irarsite (IrAsS) (space group P213) was studied in HSE06 with spin-orbit coupling where it matters, at 300 K, where its hole density-of-states effective mass (HSE06) equals 1.77 mₑ.

Cd<sub>2</sub>ZnO<sub>3</sub> (space group Imm2) was studied in HSE06 with spin-orbit coupling where it matters, at 300 K, where its hole density-of-states effective mass (HSE06) equals 2.32 mₑ and its m*<sub>DOS</sub>,e (HSE06) equals 0.18 mₑ.

Within HSE06 with spin-orbit coupling where it matters, at 300 K, Al<sub>2</sub>GeS (space group I-42d) is found to have a hole density-of-states effective mass (HSE06) of 1.79 mₑ.

CdInAsS (space group R3m) was studied in HSE06 with spin-orbit coupling where it matters, at 300 K, where its hole density-of-states effective mass (HSE06) equals 0.36 mₑ.